{"formula": "adsorbed SiH3N(CH3)2 on Co/Si-terminated CoSi2(110)", "xc": "rev-vdW-DF2", "remark": "an adsorbed state has a lower form, perhaps behind a barrier", "shortest bond from adsorbate N to surface Co [Å]": 2.22, "C-N bond length within the adsorbate [Å]": 1.49, "N-Si bond length within the adsorbate [Å]": 1.80, "longest Si-H bond length within the adsorbate [Å]": 1.50}